{"compound": "rhombohedral P4SbY5", "space_group": "#166", "system": "-4.5% biaxial strain in the (10-10) plane", "method": "HSE06 hybrid DFT", "theoretical band gap [eV]": 0.0}
{"compound": "coesite (silicon dioxide)", "system": "+1.6% biaxial strain in the (010) plane", "observed": "unstrained SiO2 (phase not stated): band gap 9.0 eV (indirect)", "method": "DFT (PBEsol)", "theoretical band gap [eV]": 5.4}
{"compound": "monoclinic BCdH5", "space_group": "#15", "system": "-0.5% biaxial strain in the (001) plane", "method": "r2SCAN meta-GGA", "mean electron mass [electron masses]": 0.59}
{"compound": "Sc4BAs2", "space_group": "I4/mmm", "method": "SCAN+rVV10", "volume [Å³ per atom]": 19}
{"compound": "Hf2PtSi2", "space_group": "C2/m", "method": "SOGGA11", "volume [Å³ per atom]": 17}
{"compound": "trigonal Ag2BaP2Sr", "space_group": "#164", "method": "DFT-LDA", "bulk modulus [GPa]": 71}
{"compound": "LiCa5Hg5Sn", "space_group": "Imm2", "method": "MACE-MPA-0 (machine-learned potential)", "bulk modulus [GPa]": 29}
{"compound": "trigonal Li2Se2Sr", "space_group": "#164", "method": "DFT (PBEsol)", "hole mass (harmonic mean over directions) [m_e]": 0.501, "shear modulus (Hill average) [GPa]": 27.24, "Young's modulus (Hill average) [GPa]": 66.42, "elastic constant C11 [GPa]": 72.45, "elastic constant C12 [GPa]": 19.06}
{"compound": "trigonal GaIn2La3", "space_group": "#164", "system": "+1.6% biaxial strain in the (11-20) plane", "method": "HSE06 hybrid DFT", "density of states within about 0.2 eV of the Fermi level [states/eV per atom]": 0.354, "energy relative to the unstrained cell [meV/atom]": 5.059, "mean in-plane stress, positive in tension [GPa]": 1.683}
{"compound": "monoclinic Al2AsBiH2Rb2", "space_group": "#6", "system": "-2.4% uniaxial strain along [010]", "method": "DFT (PBEsol)", "remark": "doubtful", "hole mass (harmonic mean over directions) [m_e]": 0.213}
{"compound": "Pt5Zn3", "space_group": "Cmmm", "system": "-2% uniaxial strain along [001]", "method": "r2SCAN meta-GGA", "longest distance from Pt to its first shell of neighbours [Å]": 2.811, "mean transverse strain [%]": 0.805}
{"compound": "Cr3Si-type trimolybdenum silicide", "method": "DFT (PBEsol)", "remark": "doubtful", "density of states within about 0.2 eV of the Fermi level [states/eV per atom]": 0.495}
{"compound": "orthorhombic Cd3Mg2Se4Te", "space_group": "#44", "method": "r2SCAN meta-GGA", "hole mass (harmonic mean over directions) [m_e]": 0.512, "shear modulus (Hill average) [GPa]": 15.92, "Young's modulus (Hill average) [GPa]": 42.96, "Poisson's ratio (Hill average)": 0.349, "longitudinal speed of sound in a polycrystal [km/s]": 3.801}
{"compound": "trigonal As2Cu2Er", "space_group": "#164", "system": "on the lattice of UCu2As2", "method": "HSE06 hybrid DFT", "net moment [μB per atom]": 0.6}
{"compound": "beta-indium(II) selenide", "system": "started as P63/mmc", "method": "rVV10", "volume [Å³ per atom]": 31}
{"compound": "cubic AlCuPtRu", "space_group": "#216", "method": "WC", "remark": "doubtful: the smearing may have much effect on the result", "net moment [μB per atom]": 0.0}